Calculated properties

AgBa4Ge (001) [C2/c], 9.2 Å film by PBEsol => near-Fermi-level density of states (DOS, window half-width ≈ 0.2 eV) 1.017 states/eV per atom